Simulation summary

At the r2SCAN level, Rh2SbAsSe2 [P21] shows a CBM effective mass of 0.43 m_0.

At the r2SCAN level, Au2InAlS2Se2 [No. 5] shows a CBM effective mass of 0.28 m_0.